Relaxed structures from a DFT study of interstitial H near the interface of GeO2 on Ge(001)

They can include metastable forms and reference structures, such as a clean host or a free molecule. Learned potentials proposed many of the starting structures, and made any amorphous part.

A periodic cell (Ge124H7O63, net moment 1 μB), relaxed in r2SCAN:
194
Lattice="11.3532 0 0 0 11.3532 0 0.4811 -0.3806 28.5721" pbc="T T T"
O 5.028 4.832 0.09
H 4.409 9.177 0.101
O 5.9 0.414 0.574
O 3.182 2.829 0.811
O 8.576 8.236 0.819
H 11.121 5.448 1.077
Ge 7.243 1.331 1.304
Ge 1.969 1.659 1.398
Ge 2.046 7.458 1.355
Ge 9.756 9.473 1.351
Ge 4.3 4.035 1.495
Ge 3.882 9.163 1.517
Ge 10.171 4.362 1.573
Ge 7.427 7.105 1.622
Ge 0.191 8.399 2.689
Ge 3.044 11.184 2.686
Ge 8.617 11.19 2.687
Ge 0.191 2.745 2.754
Ge 5.921 2.767 2.802
Ge 2.961 5.626 2.758
Ge 5.741 8.339 2.881
Ge 8.702 5.597 3.026
Ge 4.484 1.254 4.144
Ge 10.087 1.264 4.105
Ge 1.561 4.191 4.195
Ge 1.526 9.888 4.156
Ge 7.19 9.851 4.186
Ge 7.247 4.148 4.313
Ge 4.403 6.895 4.296
Ge 10.194 7.038 4.269
Ge 3.026 2.722 5.535
Ge 8.709 2.688 5.604
Ge 2.962 8.421 5.582
Ge 8.677 8.456 5.585
Ge 0.121 11.257 5.605
Ge 5.814 5.527 5.723
Ge 0.194 5.577 5.678
Ge 5.843 11.253 5.655
Ge 1.574 1.336 6.976
Ge 10.1 4.137 7.034
Ge 7.269 7.019 7.015
Ge 4.396 9.821 7.021
Ge 7.281 1.306 7.055
Ge 4.392 4.096 7.078
Ge 1.598 7.004 7.069
Ge 10.069 9.846 7.053
Ge 2.976 -0.091 8.402
Ge 0.18 2.733 8.443
Ge 8.669 5.581 8.415
Ge 5.836 8.415 8.441
Ge 8.673 -0.1 8.495
Ge 5.847 2.708 8.468
Ge 3.001 5.566 8.482
Ge 0.143 8.409 8.453
Ge 7.259 4.179 9.842
Ge 1.583 9.839 9.834
Ge 4.391 1.298 9.851
Ge 10.12 1.323 9.882
Ge 1.571 4.145 9.895
Ge 4.441 6.992 9.88
Ge 10.068 6.981 9.865
Ge 7.233 9.828 9.894
Ge 8.698 2.792 11.246
Ge 5.771 -0.117 11.283
Ge 11.541 -0.122 11.276
Ge 3.013 2.724 11.3
Ge 5.843 5.557 11.293
Ge 11.485 5.569 11.284
Ge 3.012 8.445 11.259
Ge 8.656 8.396 11.3
Ge 7.197 1.394 12.57
Ge 1.575 7.019 12.631
Ge 1.617 1.267 12.712
Ge 4.416 4.162 12.732
Ge 10.092 4.164 12.745
Ge 7.228 6.976 12.727
Ge 10.118 9.817 12.683
Ge 4.374 9.842 12.771
Ge 8.618 -0.027 13.893
Ge 5.848 2.727 14.133
Ge 11.56 2.689 14.083
Ge 2.953 5.615 14.072
Ge 5.776 8.379 14.147
Ge 11.569 8.391 14.123
Ge 8.667 5.603 14.163
Ge 2.981 -0.1 14.268
Ge 7.302 9.873 15.32
Ge 10.06 1.251 15.38
Ge 1.611 4.138 15.48
Ge 4.51 1.289 15.645
Ge 7.255 4.155 15.567
Ge 4.261 7.028 15.604
Ge 10.166 6.968 15.564
Ge 1.54 9.794 15.711
Ge 9.15 8.944 16.577
Ge 10.872 10.761 16.734
Ge 8.953 2.885 16.801
Ge 6.016 -0.192 16.896
Ge 3.32 3.066 16.903
Ge 11.344 5.276 16.897
Ge 5.626 5.456 16.855
Ge 2.947 8.434 17.245
O 10.104 4.094 17.353
O 4.458 4.29 17.552
H 6.907 0.654 17.802
O 6.446 6.428 18.107
H 0.591 5.662 18.228
O 8.397 8.818 18.19
O 8.497 2.126 18.347
O 2.466 2.478 18.343
O 10.772 0.136 18.364
Ge 4.687 9.752 18.366
O 2.067 7.503 18.544
O 3.9 11.063 19.262
O 10.683 7.52 19.378
O 6.681 3.817 19.487
O 5.515 8.747 19.581
Ge 6.344 7.213 19.671
Ge 9.175 8.387 19.692
Ge 8.202 2.972 19.835
Ge 0.971 8.041 19.809
O 1.07 9.788 19.801
Ge 11.002 10.807 19.948
Ge 2.494 2.938 20.024
O 9.522 4.018 20.263
O 1.029 3.799 20.391
O 3.786 4.057 20.352
O 7.922 7.436 20.439
O 9.649 9.845 20.547
Ge 5.457 4.376 20.619
O 5.519 6.11 20.768
Ge 3.841 0.243 20.91
O 11.301 0.808 20.969
O 2.649 1.507 21.006
O 7.962 1.865 21.166
O 5.439 0.829 21.31
Ge 10.911 3.95 21.319
O 1.38 7.516 21.422
O 3.366 10.284 21.941
O 10.848 5.517 22.047
Ge 6.494 1.936 22.127
O 5.954 3.626 22.151
O 5.393 8.306 22.463
Ge 11.198 1.15 22.681
O 10.77 2.844 22.662
Ge 0.504 6.743 22.742
H 6.865 5.086 23.019
O 7.186 5.98 23.244
Ge 4.287 9.476 23.174
O 9.987 0.107 23.325
O 3.516 2.684 23.578
Ge 5.858 7.037 23.599
O 1.273 0.927 23.664
O 10.72 7.682 23.693
O 6.886 1.523 23.755
H 3.801 3.574 23.826
O 1.72 6.128 23.834
O 4.458 6.067 24.028
O 5.035 10.734 24.127
O 3.119 8.634 24.165
Ge 2.216 2.083 24.579
Ge 3.048 6.941 24.617
Ge 6.538 0.062 24.65
Ge 9.55 6.7 24.682
O 7.937 10.364 24.656
O 6.233 8.114 24.928
Ge 9.522 -0.257 24.977
O 1.268 3.443 25.083
O 10.518 5.342 25.267
O 10.565 9.835 25.575
H 9.468 0.953 25.883
O 2.964 1.201 25.881
Ge 11.497 4.226 26.147
O 8.868 7.628 26.087
O 6.36 0.622 26.299
O 3.01 6.808 26.351
Ge 7.163 7.915 26.381
O 1.763 9.965 26.662
O 10.498 2.967 26.866
Ge 11.496 9.376 26.957
Ge 2.688 0.012 27.105
O 6.432 6.503 27.11
O 11.702 7.641 27.066
O 1.078 5.006 27.417
O 6.856 9.33 27.373
O 8.162 4.311 27.635
Ge 1.734 6.642 27.558
O 4.216 10.685 27.604
Ge 5.958 10.834 27.55
Ge 9.402 3.207 28.233
O 1.788 0.708 28.437
Ge 6.974 5.4 28.362
O 10.757 9.933 28.447
O 8.638 1.632 28.514

A periodic cell (Ge124H7O63, charge -1), relaxed in r2SCAN:
194
Lattice="11.3532 0 0 0 11.3532 0 0.4811 -0.3806 28.5721" pbc="T T T"
O 5.056 4.812 0.13
H 4.396 9.278 0.108
O 5.912 0.345 0.498
O 3.187 2.827 0.837
O 8.623 8.249 0.798
H 11.118 5.437 1.019
Ge 7.224 1.291 1.242
Ge 9.798 9.5 1.306
Ge 1.991 1.653 1.446
Ge 2.122 7.455 1.369
Ge 4.315 4.024 1.523
Ge 3.912 9.198 1.537
Ge 10.172 4.372 1.567
Ge 7.454 7.126 1.571
Ge 0.235 8.412 2.653
Ge 3.071 11.195 2.733
Ge 8.637 11.195 2.659
Ge 5.944 2.736 2.787
Ge 0.204 2.766 2.76
Ge 3.003 5.635 2.785
Ge 5.783 8.355 2.863
Ge 8.714 5.624 3.01
Ge 10.099 1.275 4.096
Ge 4.517 1.26 4.168
Ge 1.583 4.205 4.202
Ge 10.223 7.061 4.244
Ge 1.542 9.885 4.166
Ge 7.225 9.862 4.179
Ge 7.272 4.146 4.288
Ge 4.451 6.91 4.298
Ge 3.051 2.732 5.542
Ge 8.731 2.7 5.601
Ge 2.994 8.426 5.586
Ge 8.711 8.467 5.579
Ge 0.139 11.267 5.603
Ge 5.852 5.529 5.716
Ge 0.213 5.598 5.671
Ge 5.88 11.255 5.663
Ge 1.601 1.342 6.976
Ge 10.127 4.151 7.031
Ge 7.306 7.022 7.01
Ge 4.426 9.828 7.026
Ge 7.31 1.316 7.061
Ge 4.421 4.107 7.077
Ge 1.625 7.01 7.071
Ge 10.094 9.855 7.057
Ge 3.003 -0.085 8.408
Ge 0.211 2.746 8.438
Ge 8.7 5.591 8.422
Ge 5.87 8.418 8.438
Ge 8.701 -0.091 8.501
Ge 5.872 2.717 8.474
Ge 3.03 5.571 8.485
Ge 0.172 8.419 8.457
Ge 7.29 4.186 9.847
Ge 1.611 9.844 9.843
Ge 4.417 1.306 9.861
Ge 10.157 1.332 9.878
Ge 1.601 4.151 9.902
Ge 4.473 6.999 9.878
Ge 10.097 6.993 9.876
Ge 7.262 9.834 9.899
Ge 8.738 2.797 11.243
Ge 0.214 -0.115 11.282
Ge 5.8 -0.112 11.292
Ge 3.035 2.726 11.316
Ge 5.874 5.569 11.296
Ge 11.517 5.58 11.291
Ge 3.046 8.447 11.262
Ge 8.686 8.412 11.316
Ge 7.249 1.392 12.566
Ge 1.606 7.031 12.642
Ge 1.638 1.259 12.732
Ge 4.447 4.174 12.731
Ge 10.128 4.168 12.748
Ge 7.254 6.988 12.741
Ge 10.146 9.837 12.707
Ge 4.404 9.839 12.779
Ge 8.643 -0.018 13.936
Ge 5.905 2.741 14.102
Ge 11.577 2.684 14.099
Ge 2.978 5.62 14.079
Ge 0.26 8.419 14.139
Ge 8.71 5.616 14.161
Ge 5.8 8.386 14.171
Ge 3.002 -0.123 14.284
Ge 10.076 1.273 15.435
Ge 7.324 9.875 15.366
Ge 1.644 4.127 15.481
Ge 4.569 1.288 15.576
Ge 7.293 4.171 15.554
Ge 4.266 7.038 15.621
Ge 10.21 6.988 15.557
Ge 1.563 9.788 15.785
Ge 9.19 8.947 16.608
Ge 8.969 2.932 16.846
Ge 3.398 3.035 16.834
Ge 5.663 5.472 16.826
Ge 10.89 10.787 16.797
Ge 6.006 -0.177 16.911
Ge 11.39 5.293 16.885
Ge 2.951 8.384 17.34
O 10.109 4.17 17.355
O 4.52 4.265 17.487
H 6.897 0.681 17.811
O 6.47 6.484 18.045
H 0.674 5.675 18.196
O 8.47 8.775 18.221
O 2.69 2.284 18.262
O 10.715 0.151 18.43
O 8.499 2.263 18.415
Ge 4.682 9.77 18.405
O 2.144 7.382 18.647
O 3.878 11.031 19.331
O 10.691 7.355 19.413
O 6.657 3.967 19.505
O 5.651 8.81 19.526
O 1.036 9.661 19.503
Ge 6.347 7.217 19.643
Ge 9.214 8.281 19.725
Ge 0.962 7.948 19.841
Ge 2.517 2.878 19.898
Ge 8.18 3.153 19.886
O 0.838 3.338 19.966
Ge 11.054 10.709 19.951
O 3.646 4.185 20.177
O 9.514 4.193 20.351
O 7.927 7.345 20.428
Ge 5.325 4.428 20.589
O 9.728 9.729 20.581
O 5.378 6.171 20.656
Ge 3.891 0.247 20.98
O 11.616 0.527 21.066
O 2.836 1.63 21.055
O 7.943 2.011 21.178
Ge 11.013 3.81 21.18
O 5.542 0.724 21.325
O 1.156 7.769 21.57
O 0.423 5.195 21.857
Ge 6.452 1.987 22.106
O 5.708 3.579 22.073
O 3.284 10.413 22.06
O 5.257 8.41 22.381
O 10.733 2.686 22.485
Ge 11.311 1.051 22.702
Ge 0.43 6.673 22.761
Ge 4.266 9.526 23.237
O 10.139 -0.042 23.342
Ge 5.862 6.916 23.336
O 10.161 7.069 23.311
O 6.893 1.608 23.74
O 3.514 2.915 23.723
O 1.345 1.035 23.756
H 3.675 3.869 23.814
O 4.172 6.121 23.75
O 8.477 4.949 24.012
O 1.401 6.561 24.188
O 3.022 8.812 24.233
O 5.007 10.847 24.155
O 7.904 10.368 24.541
Ge 6.546 0.124 24.601
Ge 2.179 2.295 24.637
Ge 3.039 7.103 24.606
H 8.009 4.447 24.69
Ge 9.346 6.312 24.686
O 5.688 8.05 24.903
Ge 9.538 10.919 24.943
O 1.071 3.612 24.95
O 8.459 7.497 25.616
O 10.425 9.538 25.579
O 10.515 5.678 25.823
H 9.567 0.744 25.899
O 2.833 1.534 26.072
Ge 11.526 4.343 26.24
Ge 6.824 7.856 26.159
O 6.44 0.635 26.282
O 3.116 6.926 26.368
O 1.589 10.262 26.443
O 10.55 3.031 26.913
Ge 11.502 9.41 26.941
Ge 2.644 0.135 27.074
O 6.313 6.452 27.091
O 6.759 9.267 27.238
O 0.51 7.754 27.342
O 1.275 5.007 27.443
O 4.173 10.736 27.48
Ge 5.931 10.806 27.453
O 8.145 4.312 27.597
Ge 1.888 6.668 27.575
Ge 9.389 3.224 28.231
Ge 6.96 5.416 28.324
O 10.722 10.009 28.408
O 1.799 0.616 28.537
O 8.633 1.642 28.489

A periodic cell (Ge124H7O63, charge +1), relaxed in HSE06:
194
Lattice="11.3532 0 0 0 11.3532 0 0.4811 -0.3806 28.5721" pbc="T T T"
O 10.601 10.241 -0.002
H 4.261 9.34 0.058
O 5.004 4.847 0.16
O 5.795 0.5 0.533
O 8.608 8.251 0.79
O 3.165 2.832 0.859
H 11.144 5.407 1.02
Ge 7.177 1.329 1.306
Ge 2.013 7.447 1.344
Ge 1.959 1.663 1.443
Ge 9.793 9.464 1.375
Ge 4.276 4.029 1.548
Ge 3.842 9.19 1.508
Ge 10.174 4.354 1.556
Ge 7.465 7.139 1.642
Ge 0.175 8.374 2.732
Ge 3.014 11.183 2.725
Ge 8.59 11.185 2.661
Ge 0.168 2.74 2.772
Ge 5.899 2.758 2.837
Ge 2.931 5.627 2.774
Ge 5.731 8.359 2.85
Ge 8.722 5.599 3.029
Ge 10.058 1.254 4.101
Ge 4.467 1.244 4.174
Ge 1.536 4.187 4.213
Ge 1.512 9.873 4.182
Ge 7.178 9.852 4.183
Ge 7.247 4.153 4.312
Ge 4.391 6.913 4.28
Ge 10.195 7.017 4.31
Ge 3.008 2.717 5.548
Ge 8.698 2.684 5.607
Ge 2.958 8.419 5.595
Ge 8.659 8.448 5.588
Ge 11.446 11.248 5.61
Ge 5.801 5.533 5.71
Ge 0.188 5.56 5.715
Ge 5.839 11.244 5.67
Ge 1.555 1.325 6.98
Ge 7.255 7.012 7.019
Ge 4.392 9.812 7.034
Ge 7.273 1.304 7.062
Ge 4.383 4.096 7.074
Ge 10.087 4.119 7.052
Ge 1.598 6.998 7.083
Ge 10.05 9.837 7.061
Ge 2.964 -0.1 8.405
Ge 8.655 5.572 8.42
Ge 8.662 -0.105 8.503
Ge 0.168 2.717 8.455
Ge 5.836 2.706 8.468
Ge 2.998 5.556 8.491
Ge 5.828 8.404 8.452
Ge 11.486 8.402 8.456
Ge 7.249 4.17 9.848
Ge 1.575 9.827 9.839
Ge 4.382 1.291 9.851
Ge 10.111 1.31 9.894
Ge 1.564 4.132 9.899
Ge 4.436 6.977 9.89
Ge 10.062 6.97 9.866
Ge 7.225 9.821 9.9
Ge 5.762 -0.124 11.286
Ge 11.533 -0.137 11.282
Ge 3.004 2.71 11.303
Ge 8.691 2.785 11.252
Ge 5.834 5.541 11.303
Ge 11.482 5.559 11.285
Ge 3.005 8.428 11.263
Ge 8.65 8.385 11.298
Ge 7.189 1.389 12.574
Ge 1.574 7.001 12.641
Ge 1.613 1.247 12.715
Ge 4.404 4.142 12.738
Ge 10.091 4.156 12.747
Ge 7.225 6.964 12.725
Ge 10.111 9.799 12.685
Ge 4.371 9.824 12.769
Ge 8.613 -0.041 13.886
Ge 5.832 2.711 14.14
Ge 11.561 2.679 14.078
Ge 2.952 5.595 14.088
Ge 5.777 8.363 14.146
Ge 11.562 8.375 14.123
Ge 8.668 5.602 14.161
Ge 2.975 -0.131 14.265
Ge 7.302 9.862 15.317
Ge 10.058 1.238 15.362
Ge 1.604 4.116 15.494
Ge 7.241 4.162 15.55
Ge 4.501 1.247 15.64
Ge 4.271 7.012 15.612
Ge 10.162 6.966 15.572
Ge 1.534 9.766 15.709
Ge 9.162 8.961 16.575
Ge 10.894 10.777 16.736
Ge 8.925 2.869 16.751
Ge 3.321 3.02 16.892
Ge 11.319 5.25 16.893
Ge 5.631 5.446 16.882
Ge 5.996 11.112 16.907
Ge 2.92 8.37 17.245
O 10.054 4.09 17.3
O 4.5 4.213 17.491
H 6.865 0.601 17.839
H 0.546 5.582 18.25
O 6.367 6.359 18.233
O 8.398 8.851 18.188
O 8.452 2.128 18.302
O 10.883 0.156 18.373
O 2.537 2.453 18.389
Ge 4.656 9.69 18.372
O 2.06 7.36 18.509
O 10.632 7.476 19.336
O 3.913 11.036 19.269
O 6.754 3.86 19.556
O 5.446 8.689 19.62
O 1.138 9.644 19.636
Ge 0.939 7.921 19.732
Ge 9.193 8.438 19.673
Ge 8.269 2.988 19.787
Ge 6.36 7.214 19.752
Ge 11.174 10.758 19.907
Ge 2.656 2.993 20.028
O 9.666 3.941 20.171
O 3.827 4.278 20.219
O 1.158 3.7 20.535
O 7.939 7.538 20.47
O 9.778 9.865 20.509
Ge 5.498 4.396 20.645
Ge 4.019 0.208 20.902
O 0.417 0.603 20.994
O 5.738 6.093 20.986
O 3.143 1.7 21.102
O 8.041 1.916 21.145
Ge 10.966 3.802 21.318
O 5.676 0.542 21.358
O 1.211 7.47 21.404
O 3.485 10.274 21.951
Ge 6.568 1.862 22.054
O 5.702 3.398 22.085
O 10.875 5.298 22.169
O 10.687 2.587 22.529
O 5.589 8.348 22.519
Ge 11.5 1.052 22.656
Ge 11.716 6.69 22.715
H 4.021 3.06 23.25
Ge 4.423 9.51 23.189
O 10.54 -0.182 23.38
O 1.641 1.238 23.54
O 10.391 7.524 23.543
O 7.689 6.334 23.602
O 6.892 1.599 23.728
Ge 6.17 7.163 23.651
O 3.482 3.491 23.925
H 4.502 5.149 23.935
O 4.58 6.129 23.914
O 1.633 6.292 23.861
O 3.253 8.62 24.138
O 5.119 10.758 24.169
O 8.032 10.459 24.405
Ge 9.213 6.677 24.547
Ge 6.637 0.125 24.611
Ge 2.223 2.473 24.627
Ge 3.026 6.984 24.61
Ge 9.619 -0.244 24.87
O 0.936 3.585 24.92
O 9.983 5.221 25.091
O 5.992 8.108 25.093
H 9.526 1.105 25.554
O 8.661 7.599 25.922
O 10.262 9.844 25.862
O 2.934 1.674 25.999
Ge 11.181 4.338 26.016
O 6.514 0.63 26.27
O 3.079 6.606 26.287
O 1.573 10.497 26.313
Ge 7.038 7.943 26.482
O 10.363 3.024 26.823
O 0.674 7.886 26.756
Ge 11.584 9.559 26.93
Ge 2.675 0.288 27.02
O 0.738 5.223 27.218
O 6.376 6.54 27.239
O 4.18 10.804 27.341
O 6.82 9.401 27.391
Ge 1.724 6.669 27.472
Ge 5.918 10.917 27.505
O 8.102 4.325 27.691
Ge 9.34 3.206 28.25
O 1.818 0.732 28.464
O 8.6 1.633 28.543
Ge 6.945 5.404 28.454

A periodic cell (Ge124H7O63, net moment 1 μB), relaxed in HSE06:
194
Lattice="11.3532 0 0 0 11.3532 0 0.4811 -0.3806 28.5721" pbc="T T T"
O 5.025 4.844 0.128
H 4.374 9.217 0.108
O 5.936 0.333 0.55
O 3.17 2.827 0.849
O 8.595 8.247 0.833
H 11.129 5.436 1.072
Ge 7.227 1.297 1.298
Ge 1.964 1.658 1.434
Ge 2.045 7.453 1.356
Ge 9.773 9.474 1.367
Ge 4.293 4.031 1.513
Ge 3.873 9.172 1.535
Ge 10.171 4.36 1.579
Ge 7.429 7.117 1.599
Ge 0.191 8.387 2.702
Ge 3.033 11.183 2.715
Ge 8.619 11.186 2.696
Ge 0.183 2.746 2.773
Ge 5.91 2.742 2.8
Ge 2.957 5.627 2.768
Ge 5.744 8.34 2.877
Ge 8.691 5.601 3.017
Ge 10.083 1.261 4.116
Ge 4.478 1.248 4.16
Ge 1.555 4.193 4.205
Ge 7.189 9.848 4.191
Ge 1.519 9.876 4.171
Ge 7.243 4.137 4.301
Ge 4.404 6.897 4.296
Ge 10.186 7.03 4.274
Ge 3.021 2.721 5.542
Ge 8.704 2.686 5.606
Ge 2.962 8.417 5.588
Ge 8.673 8.451 5.588
Ge 0.114 11.25 5.615
Ge 5.811 5.518 5.716
Ge 0.186 5.574 5.685
Ge 5.843 11.247 5.663
Ge 1.569 1.333 6.979
Ge 10.093 4.133 7.039
Ge 7.264 7.011 7.013
Ge 4.393 9.818 7.027
Ge 7.277 1.306 7.059
Ge 4.387 4.095 7.079
Ge 1.593 7.002 7.072
Ge 10.06 9.841 7.059
Ge 2.971 -0.092 8.405
Ge 0.174 2.729 8.445
Ge 8.664 5.58 8.419
Ge 5.834 8.409 8.44
Ge 8.666 -0.102 8.498
Ge 5.841 2.707 8.47
Ge 2.996 5.562 8.482
Ge 11.491 8.407 8.455
Ge 7.252 4.178 9.843
Ge 1.576 9.838 9.835
Ge 4.386 1.297 9.855
Ge 10.114 1.321 9.883
Ge 1.567 4.141 9.895
Ge 4.435 6.99 9.878
Ge 10.064 6.98 9.868
Ge 7.227 9.825 9.895
Ge 8.691 2.79 11.245
Ge 5.766 -0.119 11.284
Ge 11.532 -0.124 11.277
Ge 3.007 2.722 11.304
Ge 5.835 5.557 11.292
Ge 11.482 5.566 11.282
Ge 3.009 8.444 11.255
Ge 8.652 8.398 11.302
Ge 7.193 1.392 12.57
Ge 1.575 7.018 12.626
Ge 1.61 1.261 12.711
Ge 4.411 4.162 12.734
Ge 10.088 4.161 12.739
Ge 7.219 6.979 12.723
Ge 10.11 9.82 12.69
Ge 4.368 9.84 12.769
Ge 8.61 -0.024 13.905
Ge 5.841 2.723 14.13
Ge 11.552 2.686 14.076
Ge 2.951 5.62 14.073
Ge 8.661 5.603 14.148
Ge 5.771 8.381 14.147
Ge 11.57 8.392 14.114
Ge 2.971 -0.109 14.265
Ge 7.285 9.882 15.332
Ge 10.053 1.26 15.387
Ge 1.599 4.14 15.467
Ge 10.158 6.974 15.539
Ge 4.492 1.287 15.635
Ge 7.253 4.157 15.553
Ge 4.261 7.034 15.607
Ge 1.534 9.784 15.711
Ge 9.15 8.949 16.564
Ge 10.874 10.767 16.732
Ge 8.947 2.9 16.804
Ge 5.629 5.452 16.843
Ge 5.99 -0.182 16.909
Ge 3.304 3.063 16.884
Ge 11.331 5.284 16.873
O 10.088 4.119 17.339
Ge 2.944 8.426 17.254
O 4.468 4.267 17.489
H 6.888 0.676 17.799
O 6.44 6.385 18.124
H 0.594 5.683 18.193
O 8.425 8.78 18.18
O 8.485 2.155 18.348
O 2.474 2.504 18.343
O 10.808 0.113 18.371
Ge 4.67 9.756 18.388
O 2.076 7.473 18.543
O 3.874 11.016 19.33
O 10.689 7.485 19.394
O 6.688 3.843 19.522
O 5.547 8.725 19.531
Ge 6.366 7.202 19.663
Ge 9.197 8.375 19.682
Ge 8.194 2.982 19.843
Ge 0.978 7.995 19.807
O 1.08 9.731 19.779
Ge 11.045 10.779 19.947
Ge 2.53 2.995 20.011
O 9.524 4.009 20.29
O 3.794 4.161 20.267
O 1.043 3.811 20.399
O 7.945 7.43 20.432
O 9.678 9.831 20.523
Ge 5.459 4.385 20.655
O 5.606 6.117 20.823
Ge 3.846 0.255 20.956
O 11.421 0.734 20.992
O 2.753 1.602 21.015
O 7.947 1.869 21.158
O 5.472 0.742 21.35
Ge 10.927 3.918 21.321
O 1.35 7.48 21.43
Ge 6.485 1.918 22.123
O 5.87 3.56 22.14
O 10.85 5.465 22.103
O 3.292 10.397 22.058
O 5.294 8.405 22.405
O 10.77 2.78 22.622
Ge 11.268 1.11 22.689
H 8.615 5.893 22.798
Ge 0.513 6.712 22.763
Ge 4.241 9.518 23.227
O 10.099 0.024 23.325
Ge 5.894 7.021 23.384
O 3.511 2.78 23.629
O 1.331 0.98 23.691
O 8.265 6.143 23.661
O 10.68 7.626 23.688
O 6.879 1.519 23.75
H 3.865 3.634 23.9
O 4.457 6.074 23.925
O 1.702 6.162 23.892
O 3.091 8.637 24.2
O 5.017 10.728 24.219
Ge 2.221 2.165 24.611
Ge 3.102 6.937 24.607
O 7.934 10.382 24.601
Ge 6.535 0.072 24.652
Ge 9.574 6.707 24.713
O 6.154 8.043 24.833
Ge 9.523 -0.28 24.95
O 1.184 3.479 25.052
O 10.403 5.306 25.297
O 10.455 9.784 25.653
H 9.483 0.963 25.814
O 2.937 1.355 25.971
O 8.768 7.566 25.992
Ge 11.459 4.244 26.156
O 6.404 0.604 26.312
O 3.055 6.766 26.343
Ge 7.06 7.865 26.282
O 1.705 10.123 26.553
O 10.489 2.984 26.891
O 11.785 7.694 27.031
Ge 11.519 9.418 26.957
Ge 2.685 0.084 27.109
O 6.404 6.463 27.081
O 6.772 9.274 27.281
O 1.041 5.049 27.395
Ge 1.77 6.651 27.536
Ge 5.946 10.805 27.525
O 4.202 10.719 27.576
O 8.147 4.295 27.675
Ge 9.388 3.195 28.252
Ge 6.958 5.402 28.35
O 1.796 0.688 28.485
O 8.64 1.624 28.544
O 10.842 9.921 28.489
